First-principles data

At the r2SCAN+U and HSE06 level, PbMn(SO₄)₂ (#96) shows an ε(0) of 13.

At the r²SCAN level, monticellite (calcium magnesium orthosilicate) (#62) shows an ε(0) of 7.

At the r2SCAN+U and HSE06 level, CuFeO(PO4) (Pnma) shows an ε(0) of 11.

At the r2SCAN and r2SCAN+rVV10 level, YAgTe₂ (#113) shows an ε(0) of 17.

According to r2SCAN+U and HSE06, YFeF5 (C2/c) has an ε(0) of 7.

According to r2SCAN+U and HSE06, Ni₂FeO₂(BO₃) ludwigite has an ε(0) of 12.

At the r²SCAN level, Sr₂TiSnO₆ (#12) shows an ε(0) of 29.

According to r²SCAN, pyrochlore lutetium stannate has an ε(0) of 21.